At the r²SCAN+U level, Sr5Cr3O12F in P63 shows an electron effective mass in the ab plane of 14 m_0 and an electron effective mass along c of 11 m_0.
At the DFT-r2SCAN level, Mg2Al3B10 in P6/mmm shows an average imaginary part of the interband relative permittivity (800–2500 nm) of 22.
According to r²SCAN+rVV10, Na3Ba3AsP2 in P-62m has a mean Bader charge on sodium atoms of 0.77 e, a mean Bader charge on barium atoms of 1.24 e, a mean Bader charge on arsenic atoms of -2.06 e and a mean Bader charge on phosphorus atoms of -2.00 e.
According to DFT-r2SCAN, Ba3Y2MoO9 in Immm has a crystal density of 5.92 g/cm3.
According to DFT-r2SCAN, Y2CuGa in P4/mmm has an enthalpy of formation of -0.44 eV/atom.
At the r²SCAN+U shifted to the HSE06 gap level, CoB2S4O16 in P21/c shows a direct absorption onset at α = 1 μm⁻¹ of 5.59 eV, a calculated E_onset − Eg of 0.50 eV, a direct absorption onset at α = 10 μm⁻¹ of 9.44 eV, a direct optical absorption coefficient α at λ = 589 nm of 0.00 per μm and an ideal solar cell efficiency η (thickness L = 0.5 μm, direct absorption) of 0.0 %.
According to DFT-r2SCAN, V6PtGe in Pm-3 has a density of states at the Fermi level with spin-orbit coupling of 1.08 per eV per atom.
According to DFT-r2SCAN, EuAg4Sb2 in R-3m has a G of 15.9 GPa, an E-modulus of 43.8 GPa, a Poisson's ratio (μ) of 0.38, a crystal density of 8.62 g/cm3, a bulk modulus (K) of 58.0 GPa and a universal anisotropy index A^U of 14.
According to r²SCAN+rVV10, SrCdIn2Cl6 in P4mm has a valence-band separation Ev1 − Ev2 of 0.00 eV.
According to r²SCAN+U shifted to the HSE06 gap, MgMnFeO4 in P4122 has a calculated E_onset − Eg of 0.20 eV, a direct absorption onset at α = 10 μm⁻¹ of 3.45 eV, a direct optical absorption coefficient α at λ = 589 nm of 0.00 per μm and an ideal solar cell efficiency η (thickness L = 0.5 μm, direct absorption) of 13.9 %.
According to r²SCAN+rVV10, Cs(NH3)2Cl in C2/c has an in-plane me* of 0.51 m_0, a DOS effective mass md* of the conduction band of 0.49 m_0, an effective density of states for electrons at T = 300 K of 8.5e+18 cm⁻³, an E_CB2 − E_CB1 of 1.68 eV, a mh* of 9.5 m_0 and an in-plane hole effective mass of 9.0 m_0.
At the DFT-r2SCAN level, Y3RhGa5 in P-62m shows a bulk modulus B of 94 GPa.
At the r²SCAN+rVV10 level, YAgSe2 in R-3m shows a calculated Eg (direct) of 2.28 eV.
According to DFT-r2SCAN, walstromite (BaCa2Si3O9) has a 5p orbital population per Ba atom (occupied states) of 5.9, an occupied Ba 5p band centre relative to the VBM of -10.36 eV, a 3p orbital population per Si atom (occupied states) of 0.9, an occupied Si 3p band centre relative to the VBM of -4.19 eV, a 2p orbital population per O atom (occupied states) of 5.2 and an occupied O 2p band centre relative to the VBM of -2.39 eV.
At the r²SCAN+rVV10 level, ordered Rb0.5K0.5HBr2 in I422 shows an electric field gradient Vzz at Rb of 1.19 ×10²¹ V/m², an EFG asymmetry parameter η at the Rb site of 0.00, a size of the Rb NMR quadrupolar coupling CQ of 3.86 MHz, a highest pure quadrupole resonance frequency of rubidium of 1.93 MHz, an electric field gradient Vzz at K of 0.46 ×10²¹ V/m² and an EFG asymmetry parameter η at the K site of 0.00.
According to r²SCAN+rVV10, KMnPSe5 in C2/m has a mean atomic volume of 26.8 A^3/atom.